Simulation summary

According to DFT-r2SCAN, ordered Sc0.4In0.2Al0.2Ga0.2N (Imm2, no. 44) (remark: doubtful: it includes the strain energy of another functional's geometry) has a ΔHf of -1.12 eV atom⁻¹.
According to PET-OMAD-S (machine-learned potential), ordered In0.6Al0.4P0.6As0.4 (Cm, no. 8) has a ΔHf of -0.31 eV atom⁻¹.
At the DFT-r2SCAN level, ordered Co2Hf0.5Zr0.5SiGe (Amm2, no. 38) (remark: doubtful: it includes the strain energy of another functional's geometry) shows a ΔHf of -0.57 eV atom⁻¹.
According to DFT-r2SCAN, HfSnSe3Te (P3m1) (remark: doubtful: it includes the strain energy of another functional's geometry) has a ΔHf of -0.83 eV atom⁻¹.
Measurements on LaH2 (Fm-3m) find a formation enthalpy of -49.6 kcal/mol (dissociation pressure). According to DFT-PBEsol, fluorite-type LaH2 has a ΔHf of -0.67 eV atom⁻¹.
At the SCAN level, In2GaB3Al2P8 (Pm, no. 6) (remark: doubtful: it includes the strain energy of another functional's geometry) shows a ΔHf of -0.21 eV atom⁻¹.
According to LAK, ordered Cd0.5Mg0.5S0.5Se0.5 (R3m, no. 160) (remark: doubtful: it includes the strain energy of another functional's geometry) has a ΔHf of -1.21 eV atom⁻¹.
When Sb2Te3 (R-3m) is measured, the formation enthalpy is -56.5 kJ/mol (rhombohedral, 298 K). According to DFT (LDA), Sb2Te3 (R-3m) (remark: doubtful: it includes the strain energy of another functional's geometry) has a ΔHf of -0.11 eV atom⁻¹.